r2SCAN run on TiO2 (P42/mnm), rutile-type structure, in tension along [100], other stresses relaxed (remark: past the first instability in r2SCAN) finished: d(Ti–O) of the most stretched bond at tensile strain ε = 17.5% = 2.157 Å, d(Ti–O) of the most stretched bond at tensile strain ε = 20% = 2.196 Å, d(Ti–O) of the most stretched bond at tensile strain ε = 22.5% = 2.236 Å, d(Ti–O) of the most stretched bond at tensile strain ε = 25% = 2.281 Å, d(Ti–O) of the most stretched bond at tensile strain ε = 27.5% = 2.325 Å, d(Ti–O) of the most stretched bond at tensile strain ε = 30% = 2.372 Å